| formula | space group | method | result |
|---|---|---|---|
| yttrium ruthenium silicide (YRuSi) | Pnma, orthorhombic | DFT-PBEsol | lowest plasma frequency of any direction 2.04 eV; highest plasma frequency of any direction 3.64 eV; root-mean-square Fermi velocity 2.64 10⁵ m/s; resistivity times mean free path 16.7 10⁻¹⁶ Ω m²; resistivity times mean free path, along the best axis 11.9 10⁻¹⁶ Ω m²; resistivity times mean free path, along the worst axis 28.6 10⁻¹⁶ Ω m² |
| MgAg2Sb | Cmcm | DFT-PBEsol | lowest plasma frequency of any direction 3.46 eV; highest plasma frequency of any direction 5.08 eV; root-mean-square Fermi velocity 6.78 10⁵ m/s; resistivity times mean free path 20.8 10⁻¹⁶ Ω m²; resistivity times mean free path, along the best axis 14.6 10⁻¹⁶ Ω m²; resistivity times mean free path, along the worst axis 26.5 10⁻¹⁶ Ω m² |
| calcium carbide (CaC2) | Immm, orthorhombic | DFT-PBE | lowest plasma frequency of any direction 2.26 eV; highest plasma frequency of any direction 5.22 eV; root-mean-square Fermi velocity 4.89 10⁵ m/s; resistivity times mean free path 18.2 10⁻¹⁶ Ω m²; resistivity times mean free path, along the best axis 11.3 10⁻¹⁶ Ω m²; resistivity times mean free path, along the worst axis 45.5 10⁻¹⁶ Ω m² |
| yttrium rhodium germanide (Y3Rh2Ge3) | Cmcm, orthorhombic | DFT-PBEsol | lowest plasma frequency of any direction 2.11 eV; highest plasma frequency of any direction 3.67 eV; root-mean-square Fermi velocity 3.70 10⁵ m/s; resistivity times mean free path 25.0 10⁻¹⁶ Ω m²; resistivity times mean free path, along the best axis 17.2 10⁻¹⁶ Ω m²; resistivity times mean free path, along the worst axis 36.7 10⁻¹⁶ Ω m² |
| nickel phosphide (Ni11P4) | P1, triclinic | DFT-r2SCAN | lowest plasma frequency of any direction 1.85 eV; highest plasma frequency of any direction 3.21 eV; resistivity times mean free path 18.9 10⁻¹⁶ Ω m²; resistivity times mean free path, along the best axis 11.7 10⁻¹⁶ Ω m²; resistivity times mean free path, along the worst axis 30.8 10⁻¹⁶ Ω m²; root-mean-square Fermi velocity 2.20 10⁵ m/s |
| ReGa3 | Cmmm | DFT-PBE | lowest plasma frequency of any direction 1.30 eV; highest plasma frequency of any direction 1.96 eV; root-mean-square Fermi velocity 2.23 10⁵ m/s; resistivity times mean free path 47.9 10⁻¹⁶ Ω m²; resistivity times mean free path, along the best axis 32.6 10⁻¹⁶ Ω m²; resistivity times mean free path, along the worst axis 63.7 10⁻¹⁶ Ω m² |
| Lu-Ir-Pt compound Lu2IrPt | P4/mmm, tetragonal | DFT-r2SCAN | lowest plasma frequency of any direction 5.07 eV; highest plasma frequency of any direction 7.13 eV; root-mean-square Fermi velocity 8.18 10⁵ m/s; resistivity times mean free path 10.6 10⁻¹⁶ Ω m²; resistivity times mean free path, along the best axis 9.0 10⁻¹⁶ Ω m²; resistivity times mean free path, along the worst axis 15.7 10⁻¹⁶ Ω m² |
| ZrTeI | Pmmn | r²SCAN+rVV10 | lowest plasma frequency of any direction 0.68 eV; highest plasma frequency of any direction 4.97 eV; root-mean-square Fermi velocity 5.48 10⁵ m/s; resistivity times mean free path 25.0 10⁻¹⁶ Ω m²; resistivity times mean free path, along the best axis 12.0 10⁻¹⁶ Ω m²; resistivity times mean free path, along the worst axis 435.5 10⁻¹⁶ Ω m² |
| SrPdP | P213 | DFT-r2SCAN | lowest plasma frequency of any direction 1.20 eV; highest plasma frequency of any direction 1.20 eV; root-mean-square Fermi velocity 2.64 10⁵ m/s; resistivity times mean free path 100.7 10⁻¹⁶ Ω m²; resistivity times mean free path, along the best axis 100.7 10⁻¹⁶ Ω m²; resistivity times mean free path, along the worst axis 100.7 10⁻¹⁶ Ω m² |
| zirconium molybdenum aluminum boride (Zr3Mo2Al3B) | P63/mcm, hexagonal | DFT-r2SCAN | lowest plasma frequency of any direction 2.77 eV; highest plasma frequency of any direction 3.08 eV; root-mean-square Fermi velocity 3.19 10⁵ m/s; resistivity times mean free path 21.0 10⁻¹⁶ Ω m²; resistivity times mean free path, along the best axis 19.1 10⁻¹⁶ Ω m²; resistivity times mean free path, along the worst axis 22.1 10⁻¹⁶ Ω m² |
| NbGeSb | P4/nmm, tetragonal | DFT-PBEsol | lowest plasma frequency of any direction 2.15 eV; highest plasma frequency of any direction 2.24 eV; root-mean-square Fermi velocity 3.72 10⁵ m/s; resistivity times mean free path 41.8 10⁻¹⁶ Ω m²; resistivity times mean free path, along the best axis 38.7 10⁻¹⁶ Ω m²; resistivity times mean free path, along the worst axis 49.8 10⁻¹⁶ Ω m² |
| lutetium rhodium boride (LuRh3B2) | P6/mmm, hexagonal | DFT-PBE | lowest plasma frequency of any direction 2.64 eV; highest plasma frequency of any direction 7.31 eV; root-mean-square Fermi velocity 5.53 10⁵ m/s; resistivity times mean free path 12.9 10⁻¹⁶ Ω m²; resistivity times mean free path, along the best axis 5.8 10⁻¹⁶ Ω m²; resistivity times mean free path, along the worst axis 32.9 10⁻¹⁶ Ω m² |
| InTi4N3 | P63/mmc | DFT-PBEsol | lowest plasma frequency of any direction 1.66 eV; highest plasma frequency of any direction 1.87 eV; root-mean-square Fermi velocity 2.34 10⁵ m/s; resistivity times mean free path 43.7 10⁻¹⁶ Ω m²; resistivity times mean free path, along the best axis 36.3 10⁻¹⁶ Ω m²; resistivity times mean free path, along the worst axis 48.7 10⁻¹⁶ Ω m² |
| lithium germanide (LiGe) | I4mm, tetragonal | DFT-r2SCAN | lowest plasma frequency of any direction 2.48 eV; highest plasma frequency of any direction 10.25 eV; root-mean-square Fermi velocity 13.14 10⁵ m/s; resistivity times mean free path 9.6 10⁻¹⁶ Ω m²; resistivity times mean free path, along the best axis 6.7 10⁻¹⁶ Ω m²; resistivity times mean free path, along the worst axis 74.0 10⁻¹⁶ Ω m² |
| Ta3VBC3 | Cmcm, orthorhombic | DFT-PBEsol | lowest plasma frequency of any direction 2.17 eV; highest plasma frequency of any direction 5.65 eV; root-mean-square Fermi velocity 5.05 10⁵ m/s; resistivity times mean free path 12.5 10⁻¹⁶ Ω m²; resistivity times mean free path, along the best axis 9.0 10⁻¹⁶ Ω m²; resistivity times mean free path, along the worst axis 55.6 10⁻¹⁶ Ω m² |
| TiP-type HfAs | - | DFT-r2SCAN | lowest plasma frequency of any direction 2.33 eV; highest plasma frequency of any direction 3.35 eV; root-mean-square Fermi velocity 4.80 10⁵ m/s; resistivity times mean free path 27.8 10⁻¹⁶ Ω m²; resistivity times mean free path, along the best axis 23.9 10⁻¹⁶ Ω m²; resistivity times mean free path, along the worst axis 41.1 10⁻¹⁶ Ω m² |